Simulation summary

crystal & space group & system & theory & remark & result \\
\hline
tetragonal Cr$_{2}$FeCoAl$_{8}$ & #139 & - & AM05 & not the ground state & energy of formation -0.22 eV/atom \\
monoclinic Rb$_{2}$HSeI & #11 & - & hybrid DFT (HSE06) & - & calculated band gap 4.01 eV \\
pyrite-type CdO$_{2}$ & - & -3.6% isotropic strain within the (110) plane & DFT (LDA) & - & energy relative to the unstrained cell 17.36 meV/atom; mean in-plane stress, positive in tension -6.145 GPa \\
triclinic CdAlInSeTe$_{3}$ & #1 & - & DFT-PBEsol & doubtful & static permittivity 12.0 \\
tetragonal Na$_{2}$CdSiSe$_{4}$ & #121 & - & DFT (r2SCAN) & - & static permittivity 14.7 \\
orthorhombic Ba$_{2}$MnO$_{3}$ & #71 & lattice fixed to that of Sr$_{2}$MnO$_{3}$ & DFT (r2SCAN) & - & lowest optical phonon at the zone centre (negative if imaginary) 105.7 cm⁻¹ \\
intermetallic RhNiIn₂ & Fm-3m & - & DFT-PBEsol & - & lowest optical phonon at the zone centre (negative if imaginary) 110.3 cm⁻¹ \\
tetragonal SnTi$_{2}$CGe$_{2}$ & #119 & - & DFT-PBEsol & - & lowest optical phonon at the zone centre (negative if imaginary) 27.75 cm⁻¹ \\
Hf6MoWCo4 & I4/mmm & - & DFT-PBEsol & - & lowest optical phonon at the zone centre (negative if imaginary) 57.99 cm⁻¹ \\
orthorhombic Fe$_{3}$CoNi$_{2}$Ge$_{2}$ & #69 & - & PET-OMat-S (machine-learned potential) & - & lowest optical phonon at the zone centre (negative if imaginary) 28.77 cm⁻¹ \\
triclinic BeCu$_{2}$SnSe$_{3}$S & #1 & - & hybrid DFT (HSE06) & - & calculated band gap 1.41 eV \\
rhombohedral MgBi$_{2}$HfO$_{6}$ & #146 & - & r2SCAN+D3(BJ)-ATM & - & volume 13.4 Å³/atom \\